Simulation summary

RPBE-D3(0) on r²SCAN+rVV10 geometries gives one NH3 molecule on free-standing monolayer h-BN with a ten-atom hole (two fused rings) whose 8 rim atoms each carry one H (the relaxed defect's two sides differ, and one is called the upper) (remark: r2SCAN+rVV10 missed its lab check on the few such cases measured) an adsorption energy (in its physisorption well on the upper side, negative if bound) of -0.380 eV. RPBE-D3//r²SCAN+rVV10 predicts that AlMe3 adsorbed on GaN(0001), with three F for every four top Ga atoms (not dissociated, surface concentration 0.95E14 cm-2) (remark: not checked against measurements; the slab has an unscreened polarization field; at best metastable, as a reacted form is lower in r2SCAN+rVV10; a bond of the surface opens) has a binding energy relative to ½ Al2Me6(g) (negative = more stable than the free dimer) of -2.53 eV. RPBE-D3(0) on r²SCAN+rVV10 geometries gives one O2 molecule on free-standing pristine graphene (remark: r2SCAN+rVV10 missed its lab check on the few such cases measured) an E_ads (physisorption, negative = bound) of -0.099 eV. HSE06-D3//r²SCAN+rVV10 predicts that AlCl3 adsorbed on Si(111), with one OH on each top Si atom (coverage 0.87 per nm², intact) (remark: not checked against measurements; an idealized termination) has an adsorption energy relative to ½ Al2Cl6 of -1.27 eV. ωB97M-V//r²SCAN+rVV10 predicts that BH3/a-Al2O3 with 7.2 surface OH groups per nm² (not dissociated, surface concentration 0.90E14 cm-2) (remark: not checked against measurements; one small patch, and a learned potential made the glass; the surface is metastable, as it has a lower form; a bond of the surface opens) has an adsorption energy relative to ½ B2H6 of -0.74 eV. BEEF-vdW on rescaled rev-vdW-DF2 geometries predicts that P(ads) on the Ru (0001) facet (lowest-energy site at a coverage of 1.7 P/nm²) (remark: the same calculation in rev-vdW-DF2 missed its lab check on pure metals) has an adsorption energy of P relative to gas-phase PH3 − 3/2 H2 (negative = exothermic) of -2.05 eV. RPBE-D3//r²SCAN+rVV10 gives AlMe3 adsorbed on chlorinated monoclinic HfO2(-111), with 2.3 terminal Cl and 6.9 bridging Cl per nm² (not dissociated, surface concentration 0.76E14 cm-2) (remark: not checked against measurements) a binding energy relative to ½ Al2Me6(g) (negative = more stable than the free dimer) of -0.13 eV. ωB97M-V//r²SCAN+rVV10 predicts that AlMe2Cl adsorbed on bare α-quartz SiO2(0001), closed by siloxane bridges (not dissociated, surface concentration 0.70E14 cm-2) (remark: not checked against measurements) has an adsorption energy referenced to ½ [Me2AlCl]2 of 0.04 eV.